Crystal & Space group & Method & Bulk modulus [GPa] \\
\hline
AgCdGaTeSe2 & Cc, No. 9 & PET-OMat-S (machine-learned potential) & 43 \\
RbLiCuAs & P21/m, No. 11 & PET-MAD-S 1.6 (machine-learned potential) & 26 \\
Cs4SSe & R-3m & MACE-MPA-0 (machine-learned potential) & 18 \\
Cu3SnSb & P21/m, No. 11 & PET-OMat-S (machine-learned potential) & 84 \\
CrPt4 & I4/m, No. 87 & PET-OMat-S (machine-learned potential) & 209 \\
LaCmCl6 & P-6 & PBEsol & 39 \\
MgHg2S3 & Cmc21, No. 36 & PET-MAD-S 1.6 (machine-learned potential) & 55 \\
Ag4Al3 & R3, No. 146 & PBEsol & 107 \\
Mg4Te3S & Cm & PBEsol & 39 \\
CrCo3 & Pm-3m, No. 221 & PET-OMat-S (machine-learned potential) & 124 \\
Ra2SrPo3 & P-3m1, No. 164 & PBEsol & 28 \\
BaIn2O4 & Fd-3m & MACE-MPA-0 (machine-learned potential) & 100 \\